DFT results

We ran PBEsol on hexagonal InZnHf4N2 (P-6m2) and found that its ρ(300 K) is 45.6 μΩ·cm.
We ran r2SCAN on tetragonal AgPdZr (P4/nmm) and found that its ρ(300 K) is 22.6 μΩ·cm.
We ran r2SCAN on trigonal ZrNbCSn (P-3m1) and found that its ρ(300 K) is 23.9 μΩ·cm.
We ran r2SCAN on tetragonal SnZnAu2Sr (I-4m2) and found that its ρ(300 K) is 30.8 μΩ·cm.
We ran PBEsol on tetragonal Rh2RuTi (P4/mmm) (on the lattice of TiRuNi2) and found that its ρ(300 K) is 11.0 μΩ·cm.
We ran PBEsol on trigonal Ga3ZnY2 (P3m1) and found that its ρ(300 K) is 104.4 μΩ·cm.
When Hf2Zr3Zn (P4/mmm) is calculated with r2SCAN, the ρ(300 K) is 69.1 μΩ·cm.
We ran PBEsol on NbRuNiCu (Pmmm) and found that its ρ(300 K) is 12.3 μΩ·cm.
When tetragonal PtLaP (I41md) is calculated with r2SCAN, the ρ(300 K) is 89.6 μΩ·cm.
When orthorhombic VTiC (Pmn21) is calculated with PBEsol, the ρ(300 K) is 30.7 μΩ·cm.
We ran r2SCAN on PtAg2Cu4 (I4/mmm) and found that its ρ(300 K) is 5.9 μΩ·cm.
We ran PBEsol on MoNi3 (P63/mmc) and found that its ρ(300 K) is 29.8 μΩ·cm.